DFT results

When a pair made of a Sc dopant on a Hf site and H in an interstitial position in monoclinic HfO$_{2}$ (q = -1, S = 1/2, approximately C1 symmetry) is calculated with r2SCAN on HSE06 geometries (remark: this charge is never the stable one), the total net spin on hydrogen atoms is 0.17 electrons, the total net spin on hafnium atoms is 0.49 electrons, the total net spin on oxygen atoms is 0.32 electrons and the total net spin on scandium atoms is 0.02 electrons.